Computed values

an N vacancy with added O near the interface of Si3N4 on the polar faces of Al0.25Ga0.75N (1.4 Å deep in a-Si3N4 on N-face Al0.25Ga0.75N (000-1), interface 2) was studied in HSE06 (remark: one site in one model; a metastable level; this method missed its lab check), where its transition level above valence band of Al0.25Ga0.75N (0/-1) equals 2.51 eV.
An O atom (bonded to 2 Ga and 2 Zn; 2.90 Å from the defect) at interstitial H (charge -1; as H on metal; nearest metals Zn at 1.6 Å, In at 2.2 Å, Zn at 2.6 Å, Ga at 2.7 Å and Ga at 3.1 Å) in In-Ga-Zn oxide (amorphous, 1:3:6 metal atomic ratio) was studied in LAK on r²SCAN geometries (remark: such values missed their lab check; a learned potential made the glass; usually not the lowest form at this charge; includes a lasting rearrangement of the glass), where its quadrupole coupling C_Q of ¹⁷O equals 4.34 MHz.
One HF molecule in amorphous SiO2 of ordinary density, built by bond switching (at one cell's lowest site, centred 2.49 Å from the nearest atom of the undisturbed glass, closest contact H to O 1.62 Å) was studied in PBE0-D3(BJ) on r²SCAN+rVV10 geometries (remark: not checked against measurements; the glass is a bond-switching model), where its solution energy (from the free gas, negative if bound) equals -0.45 eV.
wurtzite GaN with Mg on 25% of the cation sites and Ge on 25% of the cation sites (stress-free, one quasi-random Ga24Mg12Ge12N48 cell, uniform polarization reversal through the layered hexagonal structure) was studied in r²SCAN+rVV10, where its mean travel of the anions relative to the cations equals 1.257 Å and its effective charge of an anion over its travel equals -2.98 e.
A nitrogen-on-oxygen substitution adjacent to an yttrium-on-germanium substitution in α-quartz germania in P3_121 (lowest-energy structure taken separately for each charge) was studied in r2SCAN (remark: the supercell may bias an open shell's anisotropy; not checked against measurements), where its lowest principal value of the elastic dipole (positive if it expands the crystal) (charge 0) equals -0.8 eV, its middle principal value of the elastic dipole (positive if it expands the crystal) (charge 0) equals 3.7 eV and its highest principal value of the elastic dipole (positive if it expands the crystal) (charge 0) equals 11.0 eV.
Fluorine diffusing interstitially in pentatitanium trisilicide (Ti5Si3) in P6_3/mcm (parallel to [001] (fastest direction), F2 pressure of 1 bar, dilute-solution approximation, ignoring compound precipitation) was studied in r²SCAN+rVV10 + harmonic transition-state theory on rescaled r²SCAN geometries and vibrations (remark: not checked against measurements; beyond the dilute limit, so only a formal value), where its log10 of the permeability in atoms/(m s) (100 °C) equals 50.0, its log10 of the permeability in atoms/(m s) (400 °C) equals 35.4 and its log10 of the permeability in atoms/(m s) (800 °C) equals 28.8.
Within r²SCAN+rVV10, the reaction F* + H* → HF(g) (recombinative desorption) at facing atoms of two dimer rows (Ge-F and Ge-H) on otherwise H-terminated Si(001)-(2×1) (lateral cell size 2.36 nm²) (remark: a state with two lone dangling bonds may have a lower, spin-polarized form) is found to have a zero-point correction to the reaction energy (to the separated products) of -0.01 eV.
An O atom (bonded to 2 In and 1 Zn; 3.59 Å from the defect) at an O vacancy with one H 4.4 Å away (charge -1; as H on metal; the missing O was bonded to 2 In and 2 Zn; the metals nearest to the vacant site are In at 1.8 Å, In at 2.0 Å, Zn at 2.2 Å, Zn at 3.2 Å and In at 3.5 Å) in amorphous In-Zn-O with In:Zn = 2:1 was studied in r2SCAN (remark: not checked against measurements; a learned potential made the glass; the structure isn't a minimum in HSE06; it may ionize in a larger cell; metals trap two of the electrons, and in HSE06 such forms are almost never as stable as charge +1; without the cell's charged background, about 0.2 eV higher per unit of positive charge; with the core hole its sign may differ), where its initial-state O 1s binding-energy shift (relative to its element's mean in the defect-free film) equals -0.21 eV and its initial-state O 1s binding-energy shift (relative to the same atom without the defect) equals -0.09 eV.
Within LDA, a SnS2-supported HfSSe layer (Se-Hf-S bottom to top) under the AbC AcB → AbC BaC sliding transition (stacking order: bottom → top, anions: uppercase, in-plane lattices: strained to match) (remark: not checked against measurements; the LDA lacks long-range dispersion) is found to have an interlayer binding energy (in AbC BaC stacking) of 11.89 meV/Å².
Within PBE0-D3(BJ)/SMD//B3LYP-D4, hydrolytic cleavage of the silicon–germanium bond of the SiGe model compound Si(OH)3-GeH3 by H3O⁺ in aqueous acid (plus 3 explicit H2O, etchant conc. 1 M, proceeding associatively) (remark: this method missed its lab check; probably too high, as the hydronium must stay beside the bond) is found to have a Gibbs energy of the reactant complex relative to the separated reactants (25 °C) of 22.2 kJ/mol, a Gibbs energy of the first transition state relative to the separated reactants (Si-O forms, 25 °C) of 84.2 kJ/mol, a Gibbs energy of the first intermediate relative to the separated reactants (adduct, 25 °C) of 81.8 kJ/mol, a Gibbs energy of the second transition state relative to the separated reactants (Si-Ge breaks and H transfer, 25 °C) of 123.5 kJ/mol, a Gibbs energy of the second intermediate relative to the separated reactants (with the bond broken and a new group on the center, 25 °C) of 105.2 kJ/mol and a Gibbs energy of the product complex relative to the separated reactants (25 °C) of -40.5 kJ/mol.
one additional Cl atom incorporated in an amorphous Ta4N matrix (averaged over cells, 50% occupancy of the most stable site in equilibrium with ideal Cl2 gas) was studied in r2SCAN (remark: not checked against measurements; a most stable site has a host atom moved to another place, and a lower one may have been missed; a learned potential made the glass), where its log10 of the gas pressure in bar (25 °C) equals -7.8, its log10 of the gas pressure in bar (100 °C) equals -4.4 and its log10 of the gas pressure in bar (400 °C) equals 1.5.
Within ωB97M-V/SMD//B3LYP-D4, H2O + Zn(OH)(SH)(H2O)2 → H2S + Zn(OH)2(H2O)2 (in water) (solutes in molecular (undissociated) form, 1 M in pure water, implicit solvation only) (remark: checked against only a few measurements) is found to have a Gibbs energy of reaction at 25 °C of 48.8 kJ/mol and an electronic energy of reaction of 68.8 kJ/mol.
Within RPBE on rescaled r²SCAN geometries, one additional C atom incorporated in an amorphous W2N matrix (not ZPE-corrected, mean across cells) (remark: not checked against measurements; the glass itself settled at a site, which makes this unsure; a most stable site has a host atom moved to another place, and a lower one may have been missed; a learned potential made the glass) is found to have a solution energy at the most stable site (per atom, from diamond) of -0.93 eV.
Within transition-state theory on r²SCAN+rVV10, the reaction Ga(C2H5)3(g) + H* → Ga(C2H5)2* + C2H6(g) (exchange with a surface group; the molecule's C atom bonds to the surface group's H atom, and the rest of the molecule stays on the surface) at a surface In atom on H-covered InN(0001) (H on three top atoms in four, 1.30 nm² cell) (remark: not checked against measurements) is found to have a log10 of the rate constant of crossing the barrier in s⁻¹ (from the adsorbed state, 400 °C) of 4.4, a log10 of the rate constant of crossing the barrier in s⁻¹ (from the adsorbed state, 550 °C) of 5.9 and a log10 of the rate constant of crossing the barrier in s⁻¹ (from the adsorbed state, 700 °C) of 7.0.
the aqueous oxidation of the Si-Ge bond of Si(GeH3)3-GeH3 (a cluster model of SiGe) by H2O2 with HCl (3 further explicit waters, etchant at 1 mol/L, its parts already together, one-step oxidation) was studied in ωB97M-V/SMD//B3LYP-D4 (remark: this method missed its lab check; probably too high, as this functional overestimates saddles with a long O-O bond), where its electronic energy of the transition state relative to the separated reactants (Si-O forms, Ge-O forms, Si-Ge breaks, O-O breaks and 2 H transfers) equals 97.1 kJ/mol.
Within HSE06 ΔSCF on r²SCAN geometries, an In atom (with a share of the trapped electrons; neighbours O at 2.09, 2.11 and 2.14 Å; nearest metal In at 2.76 Å; 1.99 Å from the defect) at an O vacancy with one H 3.4 Å away (charge -1; as H on metal; the missing O was bonded to 3 In and 1 Ga; the metals nearest to the vacant site are In at 1.5 Å, In at 2.0 Å, Ga at 2.2 Å, In at 3.3 Å and Ga at 3.6 Å) in amorphous In-Ga oxide (In:Ga = 1:1) (remark: not checked against measurements; a learned potential made the glass; metals trap two of the electrons, and in HSE06 such forms are almost never as stable as charge +1; without the cell's charged background, about 0.2 eV higher per unit of positive charge) is found to have a core-level In 3d binding-energy shift (relative to its element's mean in the defect-free film) of -0.30 eV.
An O atom (bonded to 1 In and 2 Ga at 1.84 to 2.09 Å) in amorphous In-Ga oxide (In:Ga = 1:5) (defect-free, quenched sample 3) was studied in HSE06 on r²SCAN geometries (remark: such values missed their lab check; a learned potential made the glass), where its quadrupole coupling C_Q of ¹⁷O equals 5.05 MHz.
Ag in place of one Mo atom in the top plane of the Mo(100) surface was studied in r²SCAN+rVV10 on rescaled rev-vdW-DF2 geometries (remark: the same calculation in rev-vdW-DF2 missed its lab check on pure metals), where its substitution energy (Ag taken from solid Ag, Mo returned to solid Mo) equals -0.49 eV and its segregation energy (from the like site 4.6 Å deep, negative if this site is favored) equals -2.66 eV.
Within rev-vdW-DF2, the reaction Al(C2H5)3* → Al(C2H5)2* + C2H5* on Al-terminated θ-CuAl2(001) precovered with 2.2 Me-amd per nm² (1.83 nm² cell, Me-amd: N,N'-dimethylacetamidinate) (remark: this method missed its lab check on clean surfaces' barriers; the surface itself rearranges; the layer has a lower arrangement that the search missed; the barrier may be too high, as the path starts above the reactants' lowest state; the saddle has no imaginary mode on a rigid slab; the layer rearranges into a higher form than its reference, and a lower one may exist) is found to have an activation barrier from the adsorbed reactant of 0.57 eV.
Within rev-vdW-DF2, C2H5(ads) → C2H4(ads) + H(ads) on NiSi2(111) (Si termination, Si precoverage 15.6 nm⁻²) (lateral cell area: 1.15 nm²) (remark: this method missed its lab check on clean surfaces' barriers; the barrier may be too high, as the path starts above the reactants' lowest state; the surface itself rearranges) is found to have an energy of the transition state less that on the clean surface, both relative to the gas of 0.32 eV.
Within r²SCAN+rVV10, the band of the bend of OH bonded to two Hf (the lower in wavenumber of 2 such; 2 modes per cell) at the reacting site before the step O-H* + SiH3(NSi2H6) → O-SiH3* + disilazane on hydroxylated monoclinic HfO2(-111), with 2.3 terminal OH and 2.3 bridging OH per nm² (1.3 nm² cell) (remark: such values missed their lab check in r2SCAN+rVV10) is found to have a harmonic wavenumber of the band's lowest mode of 923 cm-1 and a harmonic wavenumber of the band's highest mode of 943 cm-1.
Within r2SCAN, Fe migration by the vacancy mechanism in WC in P-6m2 (on C's site, paired with a vacancy of C) (remark: not checked against measurements) is found to have a solute-vacancy binding energy (positive if they attract) of 1.44 eV.
A phosphorus-on-silicon substitution adjacent to a phosphorus-on-silicon substitution in disilicon dinitride oxide (Si2N2O) in Cmc2_1 (charge -2, C1 symmetry, atom: the defect's P, with 3 N and 1 O as neighbours) was studied in r2SCAN, where its on-site force constant (stiffest axis, with all other atoms held) equals 72.6 eV/Å², its on-site force constant (middle axis, with all other atoms held) equals 44.6 eV/Å² and its on-site force constant (softest axis, with all other atoms held) equals 37.7 eV/Å².
NbOI2-structured monolayer TiOF2 (antipolar stripe order, every second row of cells reversed, lattice of the polar phase) was studied in LDA (remark: not checked against measurements; the polar form is unstable), where its energy relative to the polar form equals -15.20 meV per 8-atom cell.